Computed values

monoclinic CaAcAgTe3 (P2_1/m) / r²SCAN+rVV10 / avg. Bader charge (Ag) 0.04 e / avg. Bader charge (Ca) 1.47 e / avg. Bader charge (Ac) 1.91 e / avg. Bader charge (Te) -1.14 e
monoclinic SrPTe3 (P2_1/c) / r²SCAN+rVV10 / avg. Bader charge (Sr) 1.50 e / avg. Bader charge (P) -0.18 e / avg. Bader charge (Te) -0.44 e
PdPt3Zn4 (I4/mmm) / DFT-r2SCAN / avg. Bader charge (Pd) -0.34 e / avg. Bader charge (Pt) -0.72 e / avg. Bader charge (Zn) 0.63 e
monoclinic Na2U2HfSe6 (C2/m) / r²SCAN+rVV10 / avg. Bader charge (Na) 0.86 e / avg. Bader charge (U) 1.83 e / avg. Bader charge (Hf) 2.06 e / avg. Bader charge (Se) -1.24 e
trigonal RhSi2O(PO4)3 (P321) / DFT-r2SCAN / avg. Bader charge (Rh) 1.56 e / avg. Bader charge (Si) 3.38 e / avg. Bader charge (P) 3.90 e / avg. Bader charge (O) -1.54 e
Ag2NiCr3Se8 (R-3m) / DFT-r2SCAN / avg. Bader charge (Ag) 0.36 e / avg. Bader charge (Ni) 0.59 e / avg. Bader charge (Cr) 1.24 e / avg. Bader charge (Se) -0.63 e
Sr3Ir2Ge2 (Pbcm) / DFT-r2SCAN / avg. Bader charge (Sr) 1.31 e / avg. Bader charge (Ir) -1.36 e / avg. Bader charge (Ge) -0.60 e
monoclinic Li4InOsO6 (C2) / DFT-r2SCAN / avg. Bader charge (Li) 0.91 e / avg. Bader charge (In) 1.91 e / avg. Bader charge (Os) 2.27 e / avg. Bader charge (O) -1.30 e